AuPbAg2Br8 in P2/m, No. 10 | r²SCAN+rVV10 | energy of formation: -0.41 eV per atom